Relaxed structures from a DFT study of these cases:
- MoF6 adsorbed on Si0.5Ge0.5(100), with OH on each dimer's Si and H on its Ge, on alternate sides of the row
- the reaction O-H* + MoF6 → O-MoF5* + HF on Si0.5Ge0.5(100), with OH on each dimer's Si and H on its Ge, on alternate sides of the row
- the reaction MoF6 → MoF6* (in which the surface's Si-Ge bond parts) on Si0.5Ge0.5(100), with OH on each dimer's Si and H on its Ge, on alternate sides of the row

They can include metastable forms and reference structures, such as a clean host or a free molecule. Learned potentials proposed many of the starting structures, and made any amorphous part.

A slab (F6Ge28H24MoO4Si28, net moment 0.4 μB), relaxed in r2SCAN+rVV10 with the first 32 atoms held:
91
Lattice="11.0667 0 0 0 11.0667 0 0 0 30" pbc="T T F"
H 3.598 0.842 6.015
H 9.121 0.841 6.006
H 4.704 1.916 6.021
H 10.257 1.954 6.036
H 0.807 3.582 6.037
H 6.372 3.599 6.017
H 1.93 4.685 6.029
H 7.483 4.721 6.046
H 9.133 6.326 6.044
H 3.584 6.371 6
H 4.724 7.488 6.036
H 10.237 7.505 6.044
H 0.831 9.102 6.049
H 6.342 9.119 6.042
H 1.928 10.234 6.017
H 7.467 10.225 6.018
Ge 2.767 0 6.959
Ge 8.3 0 6.959
Si 0 2.767 6.959
Ge 5.533 2.767 6.959
Ge 2.767 5.533 6.959
Si 8.3 5.533 6.959
Si 0 8.3 6.959
Si 5.533 8.3 6.959
Si 1.383 1.383 8.343
Ge 6.917 1.383 8.343
Si 4.15 4.15 8.343
Ge 9.683 4.15 8.343
Si 1.383 6.917 8.343
Si 6.917 6.917 8.343
Ge 4.15 9.683 8.343
Ge 9.683 9.683 8.343
Si 2.745 2.797 9.676
Si 0.027 5.523 9.707
Ge 5.537 5.532 9.728
Ge 2.752 8.281 9.746
Si 8.265 8.283 9.695
Si 5.544 11.061 9.725
Ge 11.065 0.046 9.761
Ge 8.336 2.737 9.799
Ge 4.147 1.41 11.035
Ge 9.643 6.881 11.042
Si 1.359 4.124 11.076
Si 6.938 4.164 11.073
Si 1.397 9.707 11.057
Ge 6.908 9.661 11.133
Si 9.716 1.389 11.233
Ge 4.166 6.925 11.216
Si 8.247 5.504 12.448
Ge 11.041 8.347 12.379
Si 2.77 11.064 12.372
Ge 5.565 2.828 12.454
Si 0.067 2.769 12.553
Ge 2.669 5.502 12.556
Si 5.546 8.332 12.628
Ge 8.328 11.03 12.626
Si 1.451 1.291 13.83
Si 4.083 9.773 13.837
Ge 4.101 4.113 13.924
Ge 9.707 4.221 13.872
Si 6.984 6.903 13.876
Ge 1.287 6.999 13.903
Si 9.773 9.617 13.944
Ge 6.844 1.393 13.957
Ge 2.282 8.86 15.137
Si 0.534 10.581 15.116
Si 4.984 0.436 15.161
Ge 3.243 2.183 15.165
Si 5.579 5.509 15.166
Si 10.588 6.043 15.192
Ge 8.826 7.779 15.177
Ge 8.529 2.583 15.27
H 9.598 1.501 15.582
F 6.513 4.282 15.765
O 4.964 6.289 16.445
H 2.807 2.549 16.589
O 0.121 5.617 16.648
H 8.389 8.181 16.588
H 2.68 8.496 16.566
O 0.309 10.927 16.712
O 5.322 10.911 16.651
H 10.862 0.639 16.95
H 10.7 4.942 17.146
F 8.318 5.361 17.178
H 5.721 0.475 17.265
H 5.154 5.91 17.316
F 6.571 2.2 17.398
F 9.755 3.414 17.569
Mo 7.822 3.609 17.623
F 6.291 4.525 18.273
F 8.18 2.869 19.257

A slab (Ge28H24O4Si28), relaxed in r2SCAN+rVV10 with the first 32 atoms held:
84
Lattice="11.0667 0 0 0 11.0667 0 0 0 30" pbc="T T F"
H 3.598 0.842 6.015
H 9.121 0.841 6.006
H 4.704 1.916 6.021
H 10.257 1.954 6.036
H 0.807 3.582 6.037
H 6.372 3.599 6.017
H 1.93 4.685 6.029
H 7.483 4.721 6.046
H 9.133 6.326 6.044
H 3.584 6.371 6
H 4.724 7.488 6.036
H 10.237 7.505 6.044
H 0.831 9.102 6.049
H 6.342 9.119 6.042
H 1.928 10.234 6.017
H 7.467 10.225 6.018
Ge 2.767 0 6.959
Ge 8.3 0 6.959
Si 0 2.767 6.959
Ge 5.533 2.767 6.959
Ge 2.767 5.533 6.959
Si 8.3 5.533 6.959
Si 0 8.3 6.959
Si 5.533 8.3 6.959
Si 1.383 1.383 8.343
Ge 6.917 1.383 8.343
Si 4.15 4.15 8.343
Ge 9.683 4.15 8.343
Si 1.383 6.917 8.343
Si 6.917 6.917 8.343
Ge 4.15 9.683 8.343
Ge 9.683 9.683 8.343
Si 2.723 2.808 9.675
Si 0.046 5.516 9.703
Ge 5.537 5.53 9.721
Ge 2.755 8.277 9.741
Si 8.256 8.305 9.689
Si 5.547 11.049 9.715
Ge 0.001 0.041 9.761
Ge 8.335 2.738 9.786
Ge 4.114 1.386 10.988
Ge 9.662 6.904 10.991
Si 1.362 4.13 11.13
Si 6.938 4.16 11.062
Si 1.399 9.698 11.06
Si 9.718 1.395 11.224
Ge 4.165 6.917 11.217
Ge 6.904 9.67 11.167
Ge 5.539 2.773 12.37
Si 8.28 5.544 12.364
Ge 11.056 8.324 12.373
Si 2.768 11.056 12.364
Si 0.035 2.763 12.572
Ge 2.725 5.494 12.606
Si 5.537 8.306 12.635
Ge 8.344 11.058 12.63
Si 1.447 1.289 13.823
Si 6.988 6.849 13.845
Si 4.081 9.762 13.839
Ge 6.832 1.424 13.935
Ge 4.216 4.081 13.941
Ge 9.646 4.24 13.852
Ge 1.3 6.985 13.935
Si 9.777 9.613 13.918
Si 4.997 0.435 15.117
Ge 3.26 2.173 15.134
Ge 7.766 3.335 15.137
Si 6.043 5.1 15.115
Si 10.541 6.054 15.144
Ge 8.797 7.784 15.121
Ge 2.271 8.874 15.138
Si 0.514 10.585 15.095
H 2.844 2.52 16.576
H 8.174 2.994 16.591
O 5.684 5.623 16.647
H 8.376 8.147 16.554
H 2.67 8.532 16.579
O 5.356 10.934 16.634
O 11.017 5.645 16.679
O 0.203 10.975 16.68
H 10.6 0.578 16.838
H 4.927 5.22 17.08
H 5.689 0.501 17.274
H 10.324 5.399 17.297

A slab (Ge28H24O4Si28), relaxed in r2SCAN+rVV10 with the first 32 atoms held:
84
Lattice="11.0667 0 0 0 11.0667 0 0 0 30" pbc="T T F"
H 3.598 0.842 6.015
H 9.121 0.841 6.006
H 4.704 1.916 6.021
H 10.257 1.954 6.036
H 0.807 3.582 6.037
H 6.372 3.599 6.017
H 1.93 4.685 6.029
H 7.483 4.721 6.046
H 9.133 6.326 6.044
H 3.584 6.371 6
H 4.724 7.488 6.036
H 10.237 7.505 6.044
H 0.831 9.102 6.049
H 6.342 9.119 6.042
H 1.928 10.234 6.017
H 7.467 10.225 6.018
Ge 2.767 0 6.959
Ge 8.3 0 6.959
Si 0 2.767 6.959
Ge 5.533 2.767 6.959
Ge 2.767 5.533 6.959
Si 8.3 5.533 6.959
Si 0 8.3 6.959
Si 5.533 8.3 6.959
Si 1.383 1.383 8.343
Ge 6.917 1.383 8.343
Si 4.15 4.15 8.343
Ge 9.683 4.15 8.343
Si 1.383 6.917 8.343
Si 6.917 6.917 8.343
Ge 4.15 9.683 8.343
Ge 9.683 9.683 8.343
Si 2.723 2.81 9.674
Si 0.046 5.518 9.703
Ge 5.538 5.528 9.721
Ge 2.755 8.275 9.742
Si 8.258 8.306 9.689
Si 5.548 11.05 9.714
Ge 0 0.041 9.761
Ge 8.334 2.738 9.787
Ge 4.118 1.39 10.987
Ge 9.664 6.906 10.992
Si 1.363 4.132 11.129
Si 6.936 4.157 11.066
Si 1.397 9.695 11.059
Si 9.716 1.394 11.226
Ge 4.165 6.913 11.216
Ge 6.907 9.672 11.166
Ge 5.54 2.77 12.381
Si 8.28 5.543 12.362
Ge 11.055 8.324 12.38
Si 2.768 11.058 12.353
Si 0.033 2.767 12.568
Ge 2.727 5.49 12.61
Si 5.539 8.304 12.627
Ge 8.341 11.06 12.637
Si 1.45 1.294 13.808
Ge 9.642 4.239 13.849
Si 6.99 6.852 13.841
Si 4.086 9.767 13.821
Ge 1.301 6.981 13.939
Si 9.769 9.61 13.924
Ge 6.837 1.428 13.952
Ge 4.22 4.085 13.951
Si 5.003 0.432 15.12
Ge 3.263 2.166 15.128
Si 6.056 5.104 15.118
Si 10.543 6.045 15.145
Ge 8.799 7.777 15.128
Ge 2.264 8.892 15.116
Si 0.492 10.61 15.078
Ge 7.772 3.337 15.153
H 2.829 2.495 16.573
H 8.184 3.014 16.604
O 5.702 5.674 16.637
H 8.372 8.143 16.557
H 2.677 8.564 16.565
O 0.023 11.057 16.605
O 11.015 5.619 16.676
O 5.406 11.059 16.667
H 5.118 10.19 16.959
H 0.636 0.544 17.097
H 5.184 5.098 17.205
H 10.36 5.173 17.219

A slab (F5Ge28H23MoO4Si28), relaxed in r2SCAN+rVV10 with the first 32 atoms held:
89
Lattice="11.0667 0 0 0 11.0667 0 0 0 30" pbc="T T F"
H 3.598 0.842 6.015
H 9.121 0.841 6.006
H 4.704 1.916 6.021
H 10.257 1.954 6.036
H 0.807 3.582 6.037
H 6.372 3.599 6.017
H 1.93 4.685 6.029
H 7.483 4.721 6.046
H 9.133 6.326 6.044
H 3.584 6.371 6
H 4.724 7.488 6.036
H 10.237 7.505 6.044
H 0.831 9.102 6.049
H 6.342 9.119 6.042
H 1.928 10.234 6.017
H 7.467 10.225 6.018
Ge 2.767 0 6.959
Ge 8.3 0 6.959
Si 0 2.767 6.959
Ge 5.533 2.767 6.959
Ge 2.767 5.533 6.959
Si 8.3 5.533 6.959
Si 0 8.3 6.959
Si 5.533 8.3 6.959
Si 1.383 1.383 8.343
Ge 6.917 1.383 8.343
Si 4.15 4.15 8.343
Ge 9.683 4.15 8.343
Si 1.383 6.917 8.343
Si 6.917 6.917 8.343
Ge 4.15 9.683 8.343
Ge 9.683 9.683 8.343
Si 2.724 2.808 9.677
Si 0.043 5.521 9.706
Ge 5.537 5.529 9.718
Ge 2.756 8.273 9.742
Si 8.254 8.308 9.691
Si 5.548 11.048 9.715
Ge 0.001 0.042 9.759
Ge 8.337 2.738 9.786
Ge 4.12 1.385 10.987
Ge 9.659 6.91 10.998
Si 1.36 4.134 11.129
Si 6.935 4.156 11.059
Si 1.404 9.7 11.056
Si 9.721 1.395 11.226
Ge 4.165 6.909 11.217
Ge 6.903 9.67 11.173
Ge 5.543 2.77 12.37
Si 8.267 5.549 12.365
Ge 11.047 8.342 12.378
Si 2.773 11.054 12.358
Ge 8.345 -0.001 12.634
Si 0.044 2.765 12.575
Ge 2.733 5.476 12.614
Si 5.53 8.299 12.634
Si 1.469 1.298 13.815
Ge 9.602 4.2 13.845
Si 4.082 9.758 13.832
Ge 6.85 1.442 13.939
Ge 4.217 4.059 13.948
Si 6.965 6.835 13.855
Ge 1.328 7.009 13.921
Si 9.784 9.637 13.934
Si 10.48 6.097 15.038
Si 5.037 0.425 15.102
Ge 3.291 2.136 15.136
Si 6.009 5.096 15.147
Ge 8.753 7.828 15.122
Ge 2.252 8.909 15.149
Si 0.498 10.652 15.113
Ge 7.748 3.34 15.199
O 5.557 0.003 16.612
O 0.121 0.084 16.636
H 2.93 2.412 16.596
H 8.201 2.983 16.621
F 0.381 3.109 16.631
O 5.568 5.624 16.645
O 10.881 5.623 16.584
H 8.386 8.134 16.577
H 2.671 8.532 16.58
F 2.311 4.993 16.706
H 0.215 1.027 16.823
H 4.714 5.33 16.979
H 4.934 10.658 17.217
Mo 0.784 4.593 17.742
F 1.888 3.407 18.656
F 10.427 4.16 18.82
F 1.221 5.965 18.883

A slab (F6Ge28H24MoO4Si28), relaxed in r2SCAN+rVV10 with the first 32 atoms held:
91
Lattice="11.0667 0 0 0 11.0667 0 0 0 30" pbc="T T F"
H 3.598 0.842 6.015
H 9.121 0.841 6.006
H 4.704 1.916 6.021
H 10.257 1.954 6.036
H 0.807 3.582 6.037
H 6.372 3.599 6.017
H 1.93 4.685 6.029
H 7.483 4.721 6.046
H 9.133 6.326 6.044
H 3.584 6.371 6
H 4.724 7.488 6.036
H 10.237 7.505 6.044
H 0.831 9.102 6.049
H 6.342 9.119 6.042
H 1.928 10.234 6.017
H 7.467 10.225 6.018
Ge 2.767 0 6.959
Ge 8.3 0 6.959
Si 0 2.767 6.959
Ge 5.533 2.767 6.959
Ge 2.767 5.533 6.959
Si 8.3 5.533 6.959
Si 0 8.3 6.959
Si 5.533 8.3 6.959
Si 1.383 1.383 8.343
Ge 6.917 1.383 8.343
Si 4.15 4.15 8.343
Ge 9.683 4.15 8.343
Si 1.383 6.917 8.343
Si 6.917 6.917 8.343
Ge 4.15 9.683 8.343
Ge 9.683 9.683 8.343
Si 2.723 2.813 9.674
Si 0.048 5.519 9.705
Ge 5.541 5.524 9.727
Ge 2.755 8.274 9.749
Si 8.255 8.305 9.689
Si 5.546 11.048 9.715
Ge 11.065 0.043 9.763
Ge 8.334 2.739 9.793
Ge 4.114 1.387 10.98
Ge 9.66 6.903 10.988
Si 1.374 4.144 11.132
Si 6.937 4.153 11.077
Si 1.393 9.697 11.061
Si 9.717 1.397 11.232
Ge 4.168 6.908 11.221
Ge 6.898 9.666 11.165
Ge 5.535 2.755 12.383
Si 8.282 5.547 12.372
Ge 11.047 8.323 12.377
Si 2.763 11.066 12.354
Si 0.045 2.781 12.57
Ge 2.736 5.495 12.638
Si 5.534 8.299 12.642
Ge 8.33 11.056 12.635
Si 1.456 1.313 13.811
Si 4.073 9.767 13.817
Ge 9.664 4.254 13.854
Si 6.997 6.857 13.859
Ge 1.295 6.996 13.945
Si 9.752 9.605 13.912
Ge 6.815 1.401 13.955
Ge 4.22 4.056 13.966
Ge 7.82 3.291 15.139
Si 6.105 5.038 15.073
Ge 2.219 8.946 15.093
Si 0.455 10.641 15.056
Si 4.986 0.399 15.16
Ge 3.263 2.154 15.172
Si 10.56 6.04 15.188
Ge 8.809 7.776 15.155
F 3.646 6.261 15.952
H 2.812 2.513 16.597
H 8.183 3.004 16.606
H 8.361 8.162 16.57
H 2.578 8.709 16.565
O 11.014 11.063 16.572
O 5.823 5.441 16.708
O 10.925 5.507 16.694
O 5.354 10.975 16.686
F 5.139 7.923 16.876
H 5.311 10.03 16.882
H 0.648 5.852 17.136
H 0.576 0.419 17.163
H 6.423 5.1 17.383
Mo 4.134 6.576 17.744
F 2.249 6.53 17.88
F 3.874 4.798 18.19
F 3.743 7.969 18.883
F 5.534 6.371 18.955

A slab (F6Ge28H24MoO4Si28, net moment 1 μB), relaxed in r2SCAN+rVV10 with the first 32 atoms held:
91
Lattice="11.0667 0 0 0 11.0667 0 0 0 30" pbc="T T F"
H 3.598 0.842 6.015
H 9.121 0.841 6.005
H 4.704 1.916 6.021
H 10.257 1.954 6.036
H 0.807 3.582 6.037
H 6.372 3.599 6.017
H 1.93 4.685 6.029
H 7.483 4.721 6.046
H 9.133 6.326 6.044
H 3.584 6.371 6
H 4.724 7.489 6.036
H 10.237 7.505 6.044
H 0.831 9.102 6.049
H 6.342 9.119 6.042
H 1.928 10.234 6.017
H 7.467 10.225 6.018
Ge 2.767 0 6.959
Ge 8.3 0 6.959
Si 0 2.767 6.959
Ge 5.533 2.767 6.959
Ge 2.767 5.533 6.959
Si 8.3 5.533 6.959
Si 0 8.3 6.959
Si 5.533 8.3 6.959
Si 1.383 1.383 8.343
Ge 6.917 1.383 8.343
Si 4.15 4.15 8.343
Ge 9.683 4.15 8.343
Si 1.383 6.917 8.343
Si 6.917 6.917 8.343
Ge 4.15 9.683 8.343
Ge 9.683 9.683 8.343
Si 2.719 2.807 9.676
Si 0.045 5.516 9.714
Ge 5.543 5.53 9.729
Si 8.258 8.297 9.693
Si 5.546 11.046 9.726
Ge 0 0.049 9.765
Ge 8.333 2.744 9.798
Ge 2.757 8.276 9.752
Ge 4.109 1.385 10.983
Ge 9.655 6.895 11.001
Si 1.36 4.127 11.134
Si 6.945 4.168 11.079
Si 1.399 9.705 11.057
Si 9.717 1.404 11.23
Ge 4.173 6.919 11.222
Ge 6.904 9.656 11.167
Ge 5.523 2.779 12.364
Si 8.295 5.535 12.411
Ge 11.049 8.332 12.365
Si 2.771 11.054 12.373
Si 0.028 2.777 12.615
Ge 2.727 5.489 12.623
Ge 8.339 11.057 12.641
Si 5.553 8.291 12.675
Si 1.456 1.292 13.831
Si 4.083 9.758 13.845
Ge 6.823 1.434 13.902
Ge 9.641 4.235 13.93
Si 7 6.83 13.897
Ge 1.286 6.988 13.904
Si 9.769 9.608 13.917
Ge 4.223 4.085 13.951
Si 4.993 0.451 15.138
Ge 2.25 8.88 15.147
Si 0.484 10.604 15.1
Ge 3.259 2.186 15.154
Ge 7.737 3.305 15.207
Si 6.017 5.084 15.195
Si 10.556 6.094 15.236
Ge 8.803 7.805 15.176
H 2.828 2.533 16.587
H 8.146 2.767 16.578
O 5.369 5.548 16.616
H 8.37 8.23 16.58
H 2.66 8.506 16.575
O 5.38 10.951 16.635
O 11.003 11.033 16.594
O 0.129 5.754 16.691
F 8.32 5.345 17.017
H 0.509 0.457 17.189
H 5.743 0.491 17.287
H 5.91 5.933 17.322
H 10.713 5.974 17.506
F 6.974 3.8 18.739
F 9.544 3.827 18.736
F 6.942 6.475 18.787
Mo 8.266 5.142 18.932
F 9.705 6.392 18.92
F 8.084 5.239 20.749

A slab (F6Ge28H24MoO4Si28, net moment 2 μB), relaxed in r2SCAN+rVV10 with the first 32 atoms held:
91
Lattice="11.0667 0 0 0 11.0667 0 0 0 30" pbc="T T F"
H 3.598 0.842 6.015
H 9.121 0.841 6.005
H 4.704 1.916 6.021
H 10.257 1.954 6.036
H 0.807 3.582 6.037
H 6.372 3.599 6.017
H 1.93 4.685 6.029
H 7.483 4.721 6.046
H 9.133 6.326 6.044
H 3.584 6.371 6
H 4.724 7.489 6.036
H 10.237 7.505 6.044
H 0.831 9.102 6.049
H 6.342 9.119 6.042
H 1.928 10.234 6.017
H 7.467 10.225 6.018
Ge 2.767 0 6.959
Ge 8.3 0 6.959
Si 0 2.767 6.959
Ge 5.533 2.767 6.959
Ge 2.767 5.533 6.959
Si 8.3 5.533 6.959
Si 0 8.3 6.959
Si 5.533 8.3 6.959
Si 1.383 1.383 8.343
Ge 6.917 1.383 8.343
Si 4.15 4.15 8.343
Ge 9.683 4.15 8.343
Si 1.383 6.917 8.343
Si 6.917 6.917 8.343
Ge 4.15 9.683 8.343
Ge 9.683 9.683 8.343
Si 5.54 0.002 9.71
Si 2.746 2.798 9.674
Si 0.033 5.519 9.7
Ge 5.529 5.536 9.725
Ge 2.749 8.282 9.739
Si 8.269 8.281 9.687
Ge 0.002 0.042 9.765
Ge 8.335 2.737 9.788
Ge 4.143 1.405 11.036
Ge 9.649 6.878 11.034
Si 1.37 4.129 11.083
Si 6.934 4.161 11.061
Si 1.399 9.699 11.068
Ge 6.905 9.669 11.107
Si 9.717 1.398 11.229
Ge 4.152 6.925 11.219
Ge 5.568 2.825 12.441
Si 8.234 5.511 12.419
Ge 11.053 8.318 12.383
Si 2.77 11.062 12.376
Si 0.073 2.775 12.538
Ge 2.684 5.492 12.578
Si 5.532 8.36 12.586
Ge 8.33 11.02 12.592
Si 1.445 1.288 13.829
Si 6.966 6.938 13.812
Si 4.082 9.77 13.846
Ge 6.798 1.344 13.941
Ge 4.142 4.104 13.946
Ge 9.717 4.263 13.854
Ge 1.285 6.975 13.947
Si 9.771 9.608 13.917
Ge 8.657 2.431 15.055
Si 5.57 5.597 15.133
Ge 8.777 7.805 15.141
Ge 2.285 8.854 15.129
Si 0.517 10.562 15.089
Si 4.953 0.433 15.176
Ge 3.234 2.186 15.158
Si 10.531 6.083 15.206
H 9.734 1.363 15.277
F 6.66 4.546 15.857
O 4.887 6.412 16.347
H 2.801 2.532 16.59
H 8.334 8.186 16.556
H 2.674 8.528 16.573
O 0.06 10.919 16.639
O 10.954 5.67 16.732
O 5.304 10.988 16.695
F 8.474 2.738 16.901
H 0.741 0.106 17.268
H 5.573 0.636 17.289
F 5.832 2.618 17.326
H 10.201 5.483 17.314
H 4.984 6.076 17.262
F 8.339 5.306 17.635
Mo 7.06 3.934 17.952
F 5.677 5.126 18.583
F 7.459 3.354 19.651

A slab (Ge28H24O4Si28), relaxed in r2SCAN+rVV10 with the first 32 atoms held:
84
Lattice="11.0667 0 0 0 11.0667 0 0 0 30" pbc="T T F"
H 3.598 0.842 6.015
H 9.121 0.841 6.006
H 4.704 1.916 6.021
H 10.257 1.954 6.036
H 0.807 3.582 6.037
H 6.372 3.599 6.017
H 1.93 4.685 6.029
H 7.483 4.721 6.046
H 9.133 6.326 6.044
H 3.584 6.371 6
H 4.724 7.488 6.036
H 10.237 7.505 6.044
H 0.831 9.102 6.049
H 6.342 9.119 6.042
H 1.928 10.234 6.017
H 7.467 10.225 6.018
Ge 2.767 0 6.959
Ge 8.3 0 6.959
Si 0 2.767 6.959
Ge 5.533 2.767 6.959
Ge 2.767 5.533 6.959
Si 8.3 5.533 6.959
Si 0 8.3 6.959
Si 5.533 8.3 6.959
Si 1.383 1.383 8.343
Ge 6.917 1.383 8.343
Si 4.15 4.15 8.343
Ge 9.683 4.15 8.343
Si 1.383 6.917 8.343
Si 6.917 6.917 8.343
Ge 4.15 9.683 8.343
Ge 9.683 9.683 8.343
Si 2.722 2.809 9.674
Si 0.046 5.517 9.703
Ge 5.537 5.53 9.721
Ge 2.755 8.275 9.742
Si 8.257 8.305 9.689
Si 5.547 11.05 9.714
Ge 0.002 0.04 9.76
Ge 8.334 2.738 9.787
Ge 4.114 1.386 10.987
Ge 9.662 6.905 10.992
Si 1.363 4.132 11.13
Si 6.938 4.161 11.063
Si 1.398 9.696 11.06
Si 9.72 1.395 11.224
Ge 4.165 6.915 11.219
Ge 6.904 9.669 11.166
Ge 5.535 2.775 12.371
Si 8.28 5.543 12.364
Ge 11.055 8.324 12.377
Si 2.77 11.054 12.361
Si 0.036 2.766 12.571
Ge 2.724 5.493 12.609
Si 5.538 8.305 12.635
Ge 8.345 11.058 12.628
Si 1.45 1.29 13.814
Si 6.988 6.849 13.845
Si 4.082 9.762 13.836
Ge 6.838 1.43 13.929
Ge 4.216 4.083 13.947
Ge 9.645 4.239 13.852
Ge 1.299 6.986 13.938
Si 9.768 9.608 13.92
Si 5.017 0.429 15.111
Ge 3.269 2.161 15.13
Ge 7.769 3.335 15.141
Si 6.049 5.099 15.117
Si 10.542 6.051 15.144
Ge 8.795 7.779 15.128
Ge 2.262 8.888 15.13
Si 0.488 10.603 15.08
H 2.841 2.498 16.576
H 8.178 2.99 16.59
O 5.691 5.635 16.645
H 8.373 8.145 16.558
H 2.665 8.543 16.572
O 5.395 10.947 16.63
O 11.064 11.054 16.602
O 11.019 5.634 16.677
H 6.118 0.317 17.086
H 0.643 0.459 17.135
H 4.994 5.172 17.117
H 10.343 5.27 17.255
